First-principles data

compound	case	method	remark	activation energy from the adsorbed state [eV]	energy of the TS referenced to the separated reactants [eV]	reverse barrier from the adsorbed products [eV]	overall activation energy with desorption included, taken as the largest climb from any state to a later one [eV]
β-phase ZrF4(100)	ligand transfer F* + Hacac → acac* + HF, which hands acac to a top Zr atom (originally bonded to 6 F), 1.54 nm² cell	RPBE//r2SCAN+rVV10	r2SCAN+rVV10 missed its lab check on barriers	0.68	0.43	0.19	0.68